DFT results

r2SCAN gives Sc4Sr2BaO9 (space group R-3m, #166) (remark: doubtful: the cell and its end members may not have kept one structure) an energy of mixing from Ba3Sc4O9 and Sr3Sc4O9 in the R-3m structure of -7.366 meV/atom. SCAN gives Sc4SrBa2O9 (space group R-3m, #166) (remark: doubtful: it includes the strain energy of another functional's geometry) an energy of mixing from Ba3Sc4O9 and Sr3Sc4O9 in the R-3m structure of 13.21 meV/atom.